Relaxed structures from a DFT study of the aqueous cleavage of the Si-Si bond of Si(SiH3)(OH)2-SiH3 (a cluster model of silicon) by H3PO4; 3 further explicit waters

They can include metastable forms and fragments. Learned potentials proposed many of the starting structures.

An intermediate (17 H, 9 O, 1 P and 3 Si atoms, singlet), relaxed in B3LYP-D4 in a continuum of water:
30
pbc="F F F"
O 0.289 0.686 1.701
Si 0.012 -0.753 0.846
O 1.118 -1.205 -0.382
Si -2.2 -1.552 0.704
Si 0.815 -2.287 2.548
O -1.537 2.825 -0.946
P -0.48 1.747 -1.318
O -0.677 1.486 -2.846
O 0.908 2.413 -1.065
O -0.671 0.463 -0.557
O 0.323 -0.902 -3.113
O 2.866 0.779 -1.18
O -1.604 2.721 1.631
H 0.753 0.591 2.546
H 1.685 -1.959 -0.16
H -3.173 -0.477 1.05
H -2.519 -2.024 -0.672
H -2.463 -2.693 1.629
H 0.727 -3.708 2.087
H -0.034 -2.211 3.776
H 2.225 -2.107 3.023
H -1.654 2.878 0.074
H -0.301 0.568 -3.091
H 1.73 1.795 -1.144
H 0.629 -1.086 -2.194
H 1.118 -0.964 -3.665
H 3.164 0.627 -2.091
H 2.35 -0.025 -0.934
H -2.447 2.385 1.973
H -0.955 1.988 1.771

An intermediate (17 H, 9 O, 1 P and 3 Si atoms, singlet), relaxed in B3LYP-D4 in a continuum of water:
30
pbc="F F F"
O 2.329 -2.108 0.97
Si 1.489 -0.832 0.39
O 0.456 -1.315 -0.794
Si 2.997 0.831 -0.255
Si 0.445 0.543 -3.462
O -1.481 0.483 2.939
P -0.289 0.929 2.179
O 0.718 1.813 3.016
O -0.536 1.889 0.978
O 0.518 -0.311 1.657
O -2.712 -1.739 2.069
O -1.881 0.981 -1.035
O -2.126 -1.534 -0.356
H 1.874 -2.914 1.263
H 0.35 -0.695 -1.61
H 3.893 0.309 -1.315
H 2.258 2.014 -0.757
H 3.806 1.219 0.929
H 0.071 -0.198 -4.733
H 1.948 0.619 -3.661
H 0.088 1.954 -3.898
H -2.267 -0.951 2.48
H 0.954 1.45 3.888
H -1.112 1.556 0.207
H -2.363 -1.653 0.667
H -2.309 -2.519 2.483
H -1.182 0.813 -1.733
H -2.544 1.562 -1.443
H -1.129 -1.635 -0.467
H -2.263 -0.564 -0.594
